Simulation summary

With r²SCAN, we obtain for Al1 In1 O3 (#194) (temperature: 300, carriers: holes, doping: 19) an effective polar-mode energy E_po of 78 meV and a longitudinal elastic modulus (AMSET input) of 339 GPa.

With r²SCAN, we obtain for Al1 C1 O1 Sc1 (#186) (temperature: 300, carriers: holes, doping: 19) an effective polar-mode energy E_po of 77 meV and a longitudinal elastic modulus (AMSET input) of 356 GPa.

With r²SCAN, we obtain for CdZn3S4 (P-43m) (temperature: 300, carriers: holes, doping: 19) an effective polar-mode energy E_po of 40 meV and a longitudinal elastic modulus (AMSET input) of 112 GPa.

With r²SCAN, we obtain for Cd2 In1 Li1 Se4 (#31) (temperature: 300, carriers: holes, doping: 19) an effective polar-mode energy E_po of 25 meV and a longitudinal elastic modulus (AMSET input) of 60 GPa.